electron-induced ion-pair dissociation of gaseous SnO(OH)2 into OH⁻ and rearranged SnO(OH)⁺ by CCSD(T)//ωB97X-D3(BJ) (remark: not checked against measurements) → thermodynamic threshold energy at 0 K 10.14 eV
surface-hydroxylated α-Al2O3(0001) with bridge-bonded OH at an areal density of 15.3 nm⁻², band of the rock of CH3 bonded to N (mixed with the antisymmetric deformation of CH3 bonded to N; the highest in wavenumber of 3 such; one mode per cell) at the reacting site after the step O-H* + SiMe2(NMe2)2 → O-SiMe2(NMe2)* + HNMe2, 1.4 nm² surface cell by PBEsol (remark: not checked against measurements; the product may have lower forms; rough, from few k-points) → I_IR per cell (in-plane, x + y) 46 km/mol
P4mm PbZr0.5Ti0.5O3(001) slab between two SrO-terminated SrRuO3(001) electrodes held at the same potential, 17 cation planes thick, ending in (Zr,Ti)O2, ordered alloy, cubic perovskite SrRuO3 strained to fit the film, abrupt single-domain model by TASK on r²SCAN+rVV10 geometries (remark: the same calculation in r2SCAN+rVV10 missed its lab check; sensitive to spin; a band edge is near the Fermi level in r2SCAN+rVV10, so carriers may spill into the film; includes any change in the interface's bonding) → change in electron Schottky barrier height on polarization reversal (P away from minus toward the electrode) 2.32 eV
β-Si3N4(0001) (6.0 NH2/nm², 6.0 NH/nm²), surface N atom (bonded to 2 H and Si, and to Br of the adsorbate; donating an H bond to N; level with the adsorbate-free surface's top heavy atom) beside intact adsorbed Br2, surface coverage 0.67 nm⁻² by r²SCAN on r²SCAN+rVV10 geometries → N Bader charge (ground state) -1.47 e, final-state partial charge on N from Bader analysis, including the charge of the core hole -1.38 e
Cu in place of one Mo atom 0.7 Å below the Mo(111) surface by RPBE on rescaled rev-vdW-DF2 geometries (remark: the same calculation in rev-vdW-DF2 missed its lab check on pure metals; reference state: run without spin, though it may be magnetic) → impurity segregation energy, E(this site) − E(same site type 5.2 Å deep) -1.02 eV
amorphous InGaZnO_x (In/Ga/Zn molar ratio 1/2/1), O atom (bonded to 2 In, 1 Ga and 1 Zn at 1.99 to 2.20 Å), defect-free, melt-quenched sample 1 by HSE06 on r²SCAN geometries (remark: such values missed their lab check; a learned potential made the glass) → ¹⁷O quadrupolar coupling constant C_Q -2.72 MHz
surface dissociation step CH3Br* + * → CH3* + Br* on N/Ti-terminated TiN(100) by optB88-vdW//rev-vdW-DF2 (remark: the same calculation in rev-vdW-DF2 missed its lab check) → reaction barrier measured from the adsorbed reactant 0.29 eV, TS energy vs. gas-phase reactant -0.28 eV
Rh(CH2CHCH2)3* → Rh(CH2CHCH2)2(CH2CHCH)* + H* on Rh(111) precovered with 5.7 NH/nm², supercell area of 1.57 nm² by rev-vdW-DF2 (remark: this method missed its lab check on clean surfaces' barriers; the barrier may be too low, as DFT didn't follow the whole path; DFT didn't follow the whole path; it binds differently on the clean surface) → change in transition-state energy from the clean surface, with both energies relative to the gas 0.87 eV
HF-induced splitting of ScF2(H2O)-OSc(OH)2(H2O) (Sc2O3 model cluster) at its Sc–O bond under aqueous conditions, with 3 extra explicit water molecules and 1 M etchant, route where the new group first attaches to the metal by ωB97M-V/SMD//B3LYP-D4 (remark: this method missed its lab check; rough, as its top isn't a saddle; the metal has fewer neighbors than in many solids, so may react far more easily than its film; the metal may hold too few waters; ωB97M-V's barriers on metals are below measured ones; forms with a further bridge, which can be much lower, were left out) → Gibbs energy of activation at 25 °C taken as the largest increase from the reactants or any preceding minimum 52.9 kJ mol⁻¹, decadic logarithm of the Eyring–Polanyi rate per bond in s⁻¹ at 25 °C with etchant at 1 mol dm⁻³ 3.5
As-substituted Si3Ge (P-4m2, 0.694% of Si atoms replaced, dopant density 2.5×10²⁰ cm⁻³), ordered alloy, periodic array of neutral dopants, site beside 2 Si and 2 Ge, at the undoped r2SCAN lattice, site symmetry mm2, no spin-orbit coupling by TASK on r²SCAN geometries (remark: not checked against measurements; another form is close in energy, and other methods may prefer it) → relative band velocity at E_F (doped/undoped, with the dopant-array band-folding correction) 1, spectral weight of the unfolded band at the Fermi surface 98 %, site-projected band weight on As (Fermi surface) 1.2 %, site-projected band weight at the Fermi surface (replaced atom, before doping) 0.5 %
free-standing wurtzite (P6_3mc) AlN(0001) slab with 2 cation layers, 2×2 in-plane cell, positive termination decorated with F⁻ and negative termination with H⁺, 3 of each per 33 Å² by PBEsol on r²SCAN+rVV10 geometries (remark: not checked against measurements; rough, as the bare film leaves this phase) → adsorption energy ΔE_ads of HF on the bare slab, normalized per pair of surface charges added (negative if stabilizing) -2.062 eV
gas-phase dissociative ionization e⁻ + Ga(NEt2) → Ga + NEt2⁺ (rearranged) + 2 e⁻ by PBE0-D3(BJ)//ωB97X-D3(BJ) (remark: not checked against measurements) → thermodynamic threshold energy at 0 K 8.15 eV
a Ge dangling bond (backed by two Ge and one Si) near the interface of SiO2 on relaxed Si0.25Ge0.75(001), 0.5 Å into the Si0.25Ge0.75 from interface 2, total charge 0, reaction: Ge• + H2 → Ge-H + H by r²SCAN+rVV10 + transition-state theory with a kT/h prefactor (remark: one path at one site in one model; the released atom ends up bonded, not free; the reactants have a lower arrangement; the same calculation in HSE06 missed its lab check) → log10(k_f/s⁻¹) with zero-point energy correction at 125 °C 10.7, log10(k_f/s⁻¹) with zero-point energy correction at 400 °C 11.8
bare Co(0001), reaction Hf(NMe2)4 → C8H23HfN4* + H* (by C-H scission; Hf(NMe2)4 = tetrakis(dimethylamido)hafnium) at a full inhibitor layer of 3-hexyne (bound by hexyne → C6H9* + ½ H2; 3.4 per nm²), 1.47 nm² cell, gas at 10 Pa by transition-state theory on rev-vdW-DF2//r²SCAN+rVV10 (remark: not checked against measurements; a higher saddle may lie on the way; a product has no bond to the surface, and might desorb; with estimated vibrations) → log10(k_−1/s⁻¹) for the reverse step at 250 °C 2.5
gas-phase reaction AsH2(NH2) → AsH + NH3 by transition-state theory on r²SCAN-D4//PBE0-D3(BJ) (remark: not checked against measurements; the products need a change of spin) → decadic logarithm of k∞ in s⁻¹ at a temperature of 200 °C -7.4, decadic logarithm of k∞ in s⁻¹ at a temperature of 300 °C -3.7, decadic logarithm of k∞ in s⁻¹ at a temperature of 400 °C -1.2
non-crystalline In-Zn oxide of metal composition In:Zn = 1:2, O atom (bonded to 2 In and 2 Zn; 3.99 Å from the defect) at an O vacancy holding one H (charge +1; as H on metal; the missing O was bonded to 1 In and 3 Zn; nearest metals Zn at 1.6 Å, Zn at 2.3 Å, In at 2.3 Å, Zn at 2.9 Å and Zn at 3.6 Å) by r²SCAN (remark: such values missed their lab check; a learned potential made the glass; includes a lasting rearrangement of the glass) → ¹⁷O quadrupolar coupling constant C_Q 3.93 MHz, EFG tensor asymmetry 0.41